r²SCAN+SOC predicts that Mn2OSe [P3m1] (under 1 GPa pressure) has a calculated band gap of 0.00 eV.

hybrid DFT (HSE06) predicts that Hg4SeS3 [Amm2] has a calculated band gap of 0.34 eV.

r²SCAN+D4 predicts that NaBa2TlI6 [R3] has a calculated band gap of 4.13 eV.

hybrid DFT (HSE06) predicts that aluminium selenide [R-3c] (lattice parameters set to Cr2Se3 values) has a calculated band gap of 2.38 eV. Experimentally, unstrained Al2Se3 (defect wurtzite, P63mc) has a band gap of 3.1 eV (300 K).

MS2 predicts that RbScS2 [P-3m1] has a calculated band gap of 2.29 eV.

DFT-LDA predicts that RbKZn2Bi2 [P-3m1] has a calculated band gap of 0.00 eV.

hybrid DFT (HSE06) gives MgCdZn2S4 [I-42m] a calculated band gap of 3.21 eV.

DFT-LDA predicts that CuAlTe2 [I-42d] has a calculated band gap of 1.25 eV. Measurements on CuAlTe2 (I-42d) find a band gap of 2.06 eV (approximate).

TM gives Zr5CN4 [P-6m2] (on the lattice of Nb5CN4) a calculated band gap of 0.00 eV.

DFT (r2SCAN) predicts that CaAl2Te4 [P4/nbm] (biaxially strained by +0.5% in the (001) plane) has a calculated band gap of 1.74 eV.

DFT (PBEsol) predicts that Mg3Zn3S2Se4 [Cm] (uniaxial ε_[010] = +2%, ε⊥ = 0) has a calculated band gap of 1.87 eV.

hybrid DFT (HSE06) predicts that Sc2SbBi [P6_3/mmc] has a calculated band gap of 0.00 eV.

DFT (PBEsol) predicts that FrGaO2 [I-42d] (biaxially strained by -3.6% in the (001) plane) has a calculated band gap of 2.88 eV.

GW (G0W0@HSE06) predicts that wurtzite BP [P63mc] has a calculated band gap of 1.89 eV. As measured, BP (zinc blende, F-43m) has a band gap of 2.0 eV.

r²SCAN+SOC predicts that InAlPSb [R3m] has a calculated band gap of 0.00 eV.

TPSSh gives In4S4TeSe [Imm2] a calculated band gap of 2.35 eV.

rVV10 gives VHf2S3Se3 [P3m1] a calculated band gap of 0.00 eV.

hybrid DFT (HSE06) predicts that InPdAu6 [I4/mmm] has a calculated band gap of 0.00 eV.

hybrid DFT (HSE06) gives CsZnAs [C2/m] a calculated band gap of 1.70 eV.

DFT (r2SCAN) predicts that ScZrGa [P4/nmm] has a calculated band gap of 0.00 eV.

BLYP predicts that Mg5PdSn [P4/mmm] has a calculated band gap of 0.00 eV.

optB88-vdW gives Nb6PtAg [Pm-3] a calculated band gap of 0.00 eV.

DFT (PBEsol) predicts that MoW2Ru3Ni6 [C2/m] has a calculated band gap of 0.00 eV.

PBEsol+D3 gives Al5P3As2 [Imm2] (under 4 GPa pressure) a calculated band gap of 1.20 eV.